Simulation summary

## wurtzite GaN with La on 33.3% of the cation sites, (0001) film at -2% biaxial strain, one quasi-random Ga32La16N48 cell, single domain
r2SCAN results
remark: not checked against measurements
stiffness coefficient C11: 189 GPa
stiffness coefficient C12: 111 GPa
stiffness coefficient C13: 98 GPa
stiffness coefficient C33: 215 GPa
stiffness coefficient C44: 33 GPa

## gas-phase DEA reaction SnHCl + e⁻ → SnH + Cl⁻
PBE0-D3(BJ)//ωB97X-D3(BJ) results
remark: not checked against measurements
0 K thermochemical limit for the reaction: 0.32 eV

## amorphous SiO2 surface with Si-CH3 species at an areal density of 4.1 nm⁻², O atom (in O4Ru; bonded to Ru, and to Si of the surface) of reacted RuO4 (turned into CH3O4Ru (with CH3 from the slab, on Si)), areal coverage of 0.69 per square nanometer
HSE06 ΔSCF on r2SCAN+rVV10 geometries results
remark: not checked against measurements; one small patch, and a learned potential made the glass; other products may be lower
O 1s binding energy shift relative to O bonded to Ru in gas-phase RuO4: -2.36 eV

## slab model of the orthorhombic Pca21 HfO2 (011) surface (free-standing, 4 cation layers), polar axis ∥ c, 1×2 cell (74 Å²), 1 O²⁻ per cell adsorbed on the (+) face and as many removed from the (−) face, signs from as-cut P
one-shot HSE06 on r2SCAN+rVV10 orbitals and geometries results
remark: not checked against measurements
relative energy of the parent bulk polymorph, referenced to bulk monoclinic P21/c: 71.9 meV per cation

## 4H-SiC (P63mc) with In on 2.08% of the C sites (1.0×10²¹ cm⁻³), periodic array of neutral dopants, site beside 4 Si (hexagonal), at the undoped r2SCAN lattice, site symmetry 3m, no spin-orbit coupling
LAK on r2SCAN geometries results
remark: not checked against measurements; another form is close in energy, and other methods may prefer it
minority-spin energy shift of the lowest split CBM component (doped minus undoped): -0.244 eV
minority-spin CB edge spectral weight in the lowest split component: 22 %
ΔE_CBM (doped − undoped, 2nd-lowest sublevel, minority spin): 0.074 eV
minority-spin spectral weight of the second-lowest level of the split conduction band edge: 70 %

## gaseous Ru(CO)4, name: tetracarbonylruthenium
B2GP-PLYP-D3(BJ)//ωB97X-D3(BJ) results
remark: not checked against measurements
vertical IE: 8.61 eV
adiabatic ionization potential: 7.79 eV
EA_vert: 1.41 eV
EA_ad: 1.96 eV
anion vertical detachment energy: 2.42 eV

## the gas-phase reaction Ti(OEt)4 + H2 → TiH(OEt)3 + EtOH
transition-state theory on ωB97M(2)//PBE0-D3(BJ) results
remark: not checked against measurements; the saddle lies below the separated products
log10(k′/s⁻¹), with k′ the pseudo-first-order rate constant at 100 Pa co-reactant and 200 °C: -12.2
log10(k′/s⁻¹), with k′ the pseudo-first-order rate constant at 100 Pa co-reactant and 300 °C: -9.5
log10(k′/s⁻¹), with k′ the pseudo-first-order rate constant at 100 Pa co-reactant and 400 °C: -7.5

## an O vacancy near the interface of Al2O3 on Ge(001), 3.5 Å into the amorphous Al2O3 from interface 1, the upper (001) face of Ge against Al2O3, at a site bonded to 3 Al, Fermi level at the VBM of Ge, against O2 molecules
r2SCAN results
remark: one site in one model; not checked against measurements
formation energy of the defect with charge q = +1: 6.19 eV
formation energy of the defect with charge q = 0: 6.66 eV